DFT results

Calculations on Se substituting for O in SrCu2O4 [I41/a] (1 in 16) with GGA-PBEsol yield a substitution energy of 2.64 eV. Calculations on Cd substituting for Cu in CuInSi2O6 [R3] (1 in 4) with WC (remark: doubtful: it includes the strain energy of another functional's geometry) yield a substitution energy of 0.25 eV. With HSE, we obtain for Au at the Ag position (Au$_\text{Ag}$) (site 2 of 2) in rhombohedral NaScAg$_2$Cl$_6$ [R3, no. 146] (1 of 8 replaced) a substitution energy of 1.25 eV. With r²SCAN+rVV10, we obtain for Pb substituting for Si in stannite Cu2HgSiTe4 [I-42m] (1 in 4) a substitution energy of 0.27 eV. With HSE, we obtain for Hf substituting for Zr (8-fold site) in Zr5Si3N [P63/mcm] (1 in 20) a substitution energy of 0.15 eV. With HSE, we obtain for Cl substituting for O in α-PbO2 [Pbcn] (1 in 16) a substitution energy of 1.23 eV. Calculations on Ag$_\text{Pt}$ in Ca$_3$PtZn$_3$ [P$\bar{1}$, No. 2] (on 1 of 4 sublattice sites) with HSE (remark: doubtful: it includes the strain energy of another functional's geometry) yield a substitution energy of 1.82 eV. Calculations on Cu substituting for Fe (site 3 of 3) in MnFe3B4 [Pmm2] (1 in 12) with r²SCAN (remark: doubtful) yield a substitution energy of 1.61 eV. With r²SCAN, we obtain for Sn$_\text{Al}$ in Al$_3$Mg$_3$Zn [P6$_3$/m, No. 176] (on 1 of 12 sublattice sites) (remark: doubtful) a substitution energy of 0.39 eV. With SOGGA11, we obtain for Lu$_\text{U}$ in Al$_2$Au$_2$U [Cmme, No. 67] (on 1 of 6 sublattice sites) (remark: not the ground state) a substitution energy of -3.38 eV. Calculations on As$_\text{Cu}$ in stannite Cu$_2$S$_4$SnZn (on 1 of 10 sublattice sites) with HSE yield a substitution energy of 3.47 eV. With GGA-PBEsol, we obtain for Al$_\text{Sn}$ (site 1 of 2) in CaRu$_4$Sn$_6$ [I$\bar{4}$2m, No. 121] (on 1 of 18 sublattice sites) a substitution energy of 0.43 eV. With r²SCAN+D3(BJ)+SOC, we obtain for Ta substituting for Cu in Cu2CdSnTe4 [I-42m] (1 in 8) (remark: doubtful) a substitution energy of 2.23 eV. Calculations on Cr$_\text{In}$ in wolframite-type InNbO$_4$ (on 1 of 4 sublattice sites) with r²SCAN yield a substitution energy of -0.91 eV. Calculations on Pb substituting for P in skutterudite IrP3 [Im-3] (1 in 24) with AM05 yield a substitution energy of 3.06 eV. Calculations on Cd$_\text{Pt}$ in NbPt$_2$ [Immm, No. 71] (on 1 of 18 sublattice sites) with PET-MAD-S 1.6 (machine-learned potential) yield a substitution energy of 1.14 eV. Calculations on Cu$_\text{Se}$ (site 1 of 3) in HfSe$_3$ [P2$_1$/m, No. 11] (on 1 of 24 sublattice sites) with rVV10 (remark: doubtful) yield a substitution energy of 0.49 eV. Calculations on Hg substituting for Al in MgZnGaAl2 [I4mm] (1 in 10) with GGA-PBEsol yield a substitution energy of 0.21 eV. With PET-OMat-S+D3(BJ) (machine-learned potential), we obtain for Si substituting for Al (next to 1 Cl) in Al2Te2ClI [Cm] (1 in 12) a substitution energy of 1.82 eV. Calculations on Na$_\text{Ta}$ (site 2 of 2) in 6R-S$_2$Ta (on 1 of 8 sublattice sites) with optB86b-vdW (remark: doubtful: it includes the strain energy of another functional's geometry) yield a substitution energy of 3.69 eV. Calculations on Ge$_\text{In}$ in zinc-blende InSb [F$\bar{4}$3m, No. 216] (on 1 of 16 sublattice sites) with BEEF-vdW (remark: doubtful) yield a substitution energy of 0.65 eV. Calculations on Bi$_\text{Si}$ (4-fold site) in AlNi$_4$Si$_3$Y$_2$ [C222, No. 21] (on 1 of 9 sublattice sites) with PET-MAD-S 1.6 (machine-learned potential) yield a substitution energy of 1.91 eV. Calculations on Zn$_\text{Ga}$ (site 3 of 3) in Al$_3$As$_2$Ga$_3$P$_4$ [Cm, No. 8] (on 1 of 9 sublattice sites) with HSE (remark: doubtful: it includes the strain energy of another functional's geometry) yield a substitution energy of 1.25 eV. Calculations on Ga substituting for Pt in PtZn7 [Fm-3m] (1 in 4) with optB88-vdW (remark: doubtful: it includes the strain energy of another functional's geometry) yield a substitution energy of 1.48 eV.